First-principles data

Compound, System, Theory, Remark, Result
V_O+NH near the interface of amorphous La₂O₃ on amorphous SiO₂, 0.5 Å into the amorphous La2O3 from interface 1, TASK, one site in one model; a metastable level in HSE06; the glass itself may hold the carrier; the same calculation in HSE06 missed its lab check, transition level above valence band of amorphous La2O3 (+1/0) 0.55 eV; transition level above valence band of amorphous La2O3 (0/-1) 4.64 eV
hydrogen interstitial near the heterointerface of an amorphous La₂O₃ film on amorphous HfO₂, "5.2 Å into the amorphous HfO2 from interface 1, bonded to 1 O at charge +1, bonded to 3 Hf at charge -1", HSE06, "one site in one model; one charge is only metastable; the H stays a proton, with its electrons on the stack's own atoms; this method missed its lab check", transition level above valence band of amorphous La2O3 (+1/0) 4.77 eV; transition level below conduction band of amorphous La2O3 (+1/0) -0.05 eV; transition level above valence band of amorphous HfO2 (+1/0) 5.45 eV; transition level below conduction band of amorphous HfO2 (+1/0) 0.11 eV